## an isolated pair of neutral Mn and Ru atoms, lowest electronic state found, relative to the separate atoms
scalar-relativistic LDA results
remark: not checked against measurements
interaction energy (1.2 Å apart): 29.56 eV
interaction energy (1.3 Å apart): 14.39 eV
interaction energy (1.4 Å apart): 5.664 eV
interaction energy (1.5 Å apart): 0.756 eV
interaction energy (1.6 Å apart): -1.785 eV
interaction energy (1.8 Å apart): -3.714 eV

## monoclinic HfO$_{2}$ (P2$_{1}$/c, no. 14), carbon interstitial (C$_{\mathrm{i}}$), charge -1, spin 1/2, about C1 symmetry, nucleus: Hf with 7 O at 2.04 to 2.28 Å and 1 C at 2.51 Å, 2.51 Å from the atom with the most spin
r²SCAN on HSE06 geometries results
remark: this charge is never the stable one; the isotropic part lacks core polarization
isotropic ¹⁷⁷Hf hyperfine coupling a: -18.1 MHz
axial ¹⁷⁷Hf hyperfine coupling b (A∥ = a + 2b): 2.56 MHz

## gaseous IrOF3, name: trifluorooxoiridium
PBE0-D3(BJ)//ωB97X-D3(BJ) results
remark: not checked against measurements
vertical ionization energy: 11.67 eV
adiabatic ionization energy: 11.26 eV
vertical electron affinity: 3.31 eV

## (001)-oriented TiO$_{2}$/SnO$_{2}$ superlattice in the rutile structure, 1 and 1 cation planes in turn, stress-free, space group Cmm2, the ideal rutile cell's axes a ≤ b, single domain at 0 K and fixed strain
LDA results
remark: the same calculation in r2SCAN+rVV10 missed its lab check; the cell is polar, so this may be a frozen ferroelectric's response; undoped rutile TiO2 comes out much too soft
mean static permittivity: 43.4
static permittivity normal to the layers: 86.0
static permittivity along a: 22.1
static permittivity along b: 22.1
static permittivity along c: 86.0

## bare Ru(0001) slab, tricarbonyl(1,3-cyclohexadiene)ruthenium adsorbed on a full inhibitor layer of ethanol (bound by EtOH → C2H5O* + ½ H2; 5.7 per nm²), 1.57 nm² cell, gas at 10 Pa
transition-state theory on rev-vdW-DF2//r²SCAN+rVV10 results
remark: not checked against measurements; it binds more strongly between the inhibitors; rates may be too high at low temperature; with estimated vibrations
log10 of the equilibrium fractional coverage by the intact molecule, ignoring reactions (250 °C): -11.1

## gaseous PMe2(OtBu), name: (tert-butoxy)dimethylphosphine
binary-encounter-Bethe (BEB) theory on Hartree-Fock orbitals with an ωB97M-V threshold results
remark: not checked against measurements
total electron-impact ionization cross section at 10 eV: 0.416 Å²
total electron-impact ionization cross section at 12 eV: 0.931 Å²
total electron-impact ionization cross section at 15 eV: 2.34 Å²
total electron-impact ionization cross section at 20 eV: 6.82 Å²
total electron-impact ionization cross section at 30 eV: 13.7 Å²
total electron-impact ionization cross section at 50 eV: 19.6 Å²

## Sn-O scission by H$_{3}$PO$_{4}$(aq) in Sn(CH$_{3}$)(OH)$_{2}$-OSn(OH)$_{2}$CH$_{3}$ (Sn-oxo resist cluster model), 3 further explicit waters, etchant at 1 mol/L, an alternative to the lowest path found, a path on which the metal first binds the new group
PBE0-D3(BJ)/SMD//B3LYP-D4 results
remark: this method missed its lab check; rough, as a constrained structure stands in for a saddle; the metal has fewer neighbors than in many solids, so may react far more easily than its film; the metal may hold too few waters; ωB97M-V's barriers on metals are below measured ones; forms with a further bridge, which can be much lower, were left out
Gibbs energy barrier at 25 °C (largest rise from the reactants or any minimum reached first): 35.4 kJ/mol

## Ge, manganese interstitial (Mn$_{\mathrm{i}}$), net spin 5 μB at charge +2 and 4 μB at charge +1
r²SCAN results
remark: from an extrapolated curve; such values missed their lab check
relaxation energy (charge +1, from the geometry of charge +2): 0.06 eV
Huang Rhys factor (charge +1, from the geometry of charge +2): 4.4